Calculated properties

* (111)-oriented bixbyite Y2O3 with a clean surface, ligand transfer O* + CF4 → O-CF3* + F*, which hands F to a top Y atom (originally bonded to 5 O), lateral cell area of 1.94 nm²: rev-vdW-DF2//r²SCAN+rVV10 (remark: not checked against measurements; the ligand ends on another atom) reaction energy (from the separated reactants to the product) -3.16 eV
* surface dissociation step RuF4* + * → RuF3* + F* on Al/Ru-terminated RuAl(110): r²SCAN+rVV10//rev-vdW-DF2 (remark: this method puts whole depositions too far uphill; the energy of spin polarization is rev-vdW-DF2's; the slab's lower magnetic state isn't used) reaction energy (each species adsorbed separately) -0.59 eV
* the reaction Ta((CH3)3CN)(HN(CH3)2)(N(CH3)2)2(NH)* → Ta((CH3)3CN)(N(CH3)2)2(NH)* + HN(CH3)2* on N-terminated ε-TaN(10-11): r²SCAN+rVV10//rev-vdW-DF2 (remark: this method puts whole depositions too far uphill) reaction energy (each species adsorbed separately) -1.75 eV
* bare hexagonal La2O3(0001), etch step HCl(g) → Cl (on 2 La) + H (on 1 O), with the surface's La-O formed (HCl splitting its H-Cl bond, starting over La and O), 1.20 nm² cell: rev-vdW-DF2//r²SCAN+rVV10 (remark: not checked against measurements) reaction energy (from the separated reactants to the product) -1.70 eV